[DFT-LDA] Sc₂CI₂ (R3̄m), initial structure: R3̄m: energy per atom referenced to the P3̄m1 structure = 0.89 meV per atom